DFT results

## Pb3Sn5 (C222)
MS2 results
density of states within about 0.2 eV of the Fermi level: 0.516 states/eV per atom

## RuPBr (P-6m2), at 1.5 GPa
LDA results
density of states within about 0.2 eV of the Fermi level: 1.053 states/eV per atom
spin polarisation near the Fermi level: -15.78 %
largest spin moment on one atom: 1.330 μB

## ordered Au3Sn0.5Ge0.5 (Pmm2)
PBE results
density of states within about 0.2 eV of the Fermi level: 0.285 states/eV per atom

## cubic perovskite CaMoO3 (Pm-3m)
PBE results
density of states within about 0.2 eV of the Fermi level: 0.350 states/eV per atom

## HfNbN2 (P-6m2)
optB88-vdW results
density of states within about 0.2 eV of the Fermi level: 0.348 states/eV per atom
mean Fermi velocity: 4.507 10⁵ m/s

## Co2CuAl2 (R-3m), (0001) biaxial strain, ε = -2.4%
PBEsol results
density of states within about 0.2 eV of the Fermi level: 1.134 states/eV per atom
spin polarisation near the Fermi level: -52.24 %
largest spin moment on one atom: 1.032 μB

## L12 Pt3Ag (Pm-3m)
WC+SOC results
remark: doubtful
density of states within about 0.2 eV of the Fermi level: 0.956 states/eV per atom

## YPdGe (F-43m)
PBE results
density of states within about 0.2 eV of the Fermi level: 1.138 states/eV per atom
mean Fermi velocity: 2.585 10⁵ m/s

## ZrTi3N4 (Pm-3m), -2% uniaxial strain along [001]
LDA (VWN) results
density of states within about 0.2 eV of the Fermi level: 0.407 states/eV per atom

## V3Mn3Sn2 (Pm), -1% [010] uniaxial strain
PBE results
remark: doubtful
density of states within about 0.2 eV of the Fermi level: 0.687 states/eV per atom
spin polarisation near the Fermi level: 10.56 %
largest spin moment on one atom: 2.255 μB

## CuNiO4, sheet, +1% biaxial strain in its plane
PBEsol results
density of states within about 0.2 eV of the Fermi level: 0.546 states/eV per atom
spin polarisation near the Fermi level: 48.34 %
largest spin moment on one atom: 0.272 μB
energy relative to the unstrained cell: 1.697 meV/atom
mean in-plane stress, positive in tension: 1.411 N/m

## SrInP (P-6m2)
SCAN results
density of states within about 0.2 eV of the Fermi level: 0.392 states/eV per atom
mean Fermi velocity: 5.609 10⁵ m/s

## Sc5N4P (C2/m), -1.5% axial strain along [010] at fixed cross-section
LDA (VWN) results
density of states within about 0.2 eV of the Fermi level: 0.085 states/eV per atom

## CoPtGeSi (Pm)
r2SCAN results
density of states within about 0.2 eV of the Fermi level: 0.176 states/eV per atom

## B2 NdCd, (110) biaxial strain, ε = -1%
LAK results
density of states within about 0.2 eV of the Fermi level: 2.716 states/eV per atom
mean Fermi velocity: 1.547 10⁵ m/s
spin polarisation near the Fermi level: 76.62 %
largest spin moment on one atom: 3.317 μB
energy relative to the unstrained cell: -4.310 meV/atom
mean in-plane stress, positive in tension: -0.674 GPa

## LiC12, 2D form
optB88-vdW results
density of states within about 0.2 eV of the Fermi level: 0.163 states/eV per atom

## CoCu3 (Cmmm), +2% [100] uniaxial strain
BLYP results
density of states within about 0.2 eV of the Fermi level: 0.671 states/eV per atom
mean Fermi velocity: 3.463 10⁵ m/s
spin polarisation near the Fermi level: -51.48 %
largest spin moment on one atom: 1.334 μB

## RbC8 (P6/mmm), -3% biaxial strain in the (0001) plane
PBEsol results
remark: doubtful: it relaxed to a cell whose proportions differ from the given one's by over 8%
density of states within about 0.2 eV of the Fermi level: 0.226 states/eV per atom
energy relative to the unstrained cell: 53.93 meV/atom
mean in-plane stress, positive in tension: -22.89 GPa

## FeB-type TiSi (Pnma), -0.8% [010] uniaxial strain
PBEsol results
density of states within about 0.2 eV of the Fermi level: 0.305 states/eV per atom
energy relative to the unstrained cell: 0.801 meV/atom
uniaxial stress, positive in tension: -1.766 GPa

## MgLiSn (F-43m), +3% [111] uniaxial strain
LDA results
density of states within about 0.2 eV of the Fermi level: 0.429 states/eV per atom
mean Fermi velocity: 8.320 10⁵ m/s
energy relative to the unstrained cell: 2.635 meV/atom
uniaxial stress, positive in tension: 1.265 GPa

## LuYZrTa (Pmm2), at 8 GPa
TPSS results
density of states within about 0.2 eV of the Fermi level: 0.915 states/eV per atom
mean Fermi velocity: 2.710 10⁵ m/s

## PtNi2Al3 (Fmm2), -2.4% [100] uniaxial strain
optB88-vdW results
density of states within about 0.2 eV of the Fermi level: 0.405 states/eV per atom

## NbTiV2Si4 (Pmmm)
PBE results
density of states within about 0.2 eV of the Fermi level: 0.666 states/eV per atom

## WReS3Se (P3m1)
PBE results
density of states within about 0.2 eV of the Fermi level: 0.592 states/eV per atom
largest spin moment on one atom: 0.003 μB
spin polarisation near the Fermi level: 16.62 %

## NbWSe4 (P-6m2), (0001) biaxial strain, ε = +2.4%
PBE+D3(BJ) results
density of states within about 0.2 eV of the Fermi level: 0.479 states/eV per atom
energy relative to the unstrained cell: 14.50 meV/atom
mean in-plane stress, positive in tension: 4.709 GPa

## D022-TiGa3 (I4/mmm), -1% uniaxial strain along [110]
PBEsol results
density of states within about 0.2 eV of the Fermi level: 0.360 states/eV per atom
mean Fermi velocity: 5.593 10⁵ m/s

## Ni2Al (P-3m1), +4.5% uniaxial strain along [11-20]
r2SCAN results
density of states within about 0.2 eV of the Fermi level: 0.500 states/eV per atom
energy relative to the unstrained cell: 5.220 meV/atom
uniaxial stress, positive in tension: 5.552 GPa

## ordered Sn0.25Ge0.75 (R3m), -1.5% axial strain along [11-20] at fixed cross-section
PBEsol results
density of states within about 0.2 eV of the Fermi level: 0.062 states/eV per atom
energy relative to the unstrained cell: 2.097 meV/atom
uniaxial stress, positive in tension: -1.676 GPa

## CuPt (P4/mmm), at 1.5 GPa
PBE results
remark: doubtful
density of states within about 0.2 eV of the Fermi level: 0.889 states/eV per atom

## MnFeCo6 (P4/mmm), +1.6% biaxial strain in the (110) plane
vdW-DF-cx results
remark: doubtful
density of states within about 0.2 eV of the Fermi level: 1.288 states/eV per atom
spin polarisation near the Fermi level: -45.14 %
largest spin moment on one atom: 2.605 μB

## ZrAg5 (F-43m)
LDA results
density of states within about 0.2 eV of the Fermi level: 0.653 states/eV per atom

## In2GaSe2S2 (P3m1), at 8 GPa
rSCAN results
density of states within about 0.2 eV of the Fermi level: 0.483 states/eV per atom